monoclinic HfO2, H_i–N_i center, total magnetic moment 1 μB for q = -1 and 0 μB for q = -2, metastable configuration at q = -2
functional: DD-r2SCAN + one-dimensional multiphonon theory with HSE06 coupling
remark: one charge is never the lowest (negative U); the same atoms are lower as another defect; other routes probably dominate; depends on where the coupling is taken; such values missed their lab check badly, and real capture can be far faster
direct multiphonon electron capture cross-section at 300 K, charge state -1: 8.4e-22 cm²